Q: What does r2SCAN+rVV10 give for Rb substituting for K in rhombohedral KNbO3 (R3m) (1 in 7)?
A: The substitution energy is 0.4 eV.

Q: What does LAK give for Bi at the Mg position (BiMg) (11-fold site) in β′-Mg9Si5 (1 in 18) (remark: doubtful: it includes the strain energy of another functional's geometry)?
A: The substitution energy is 2.0 eV.

Q: What does r2SCAN+D3(BJ) give for Hf at the Sc position (HfSc) (10-fold site) in Sc2PdZn5 (P21/m) (1 in 8)?
A: The substitution energy is 0.5 eV.

Task: estimate the PET-OMat-S (machine-learned potential) result for Mg at the Zn position (MgZn) in HfPd9Zn2 (P4/mmm) (1 in 4).
Answer: substitution energy -0.7 eV

Q: What does LDA give for Ga at the Pb position (GaPb) in Pb2CdS2Se (I4/mmm) (1 in 10) (remark: doubtful: it includes the strain energy of another functional's geometry)?
A: The substitution energy is 0.6 eV.

Task: estimate the MACE-MPA-0 (machine-learned potential) result for a substitutional Re dopant (ReCo) in hcp Co (1 in 36).
Answer: substitution energy 0.4 eV

Task: estimate the LDA result for Pt at the Ni position (PtNi) in YNi4Zn8 (C2/m) (1 in 8) (remark: doubtful: it includes the strain energy of another functional's geometry).
Answer: substitution energy -0.7 eV

Q: What does HSE06 give for Cd at the Ta position (CdTa) in gamma-Ba4Ta2O9 (P63/m) (1 in 4) (remark: doubtful: it includes the strain energy of another functional's geometry)?
A: The substitution energy is 13.7 eV.